Simulation summary

PBEsol gives the solute Sn on the (111) surface of Cu (Fm-3m) (unreconstructed, with the B step (close-packed, with a triangular microfacet), on the vicinal (332) surface with terraces 11.7 Å wide, one Sn per 7.6 Å of step, with Sn in place of a step-edge Cu atom) (remark: converged only to about 0.04 eV) a ΔΦ relative to the clean surface of 0.01 eV.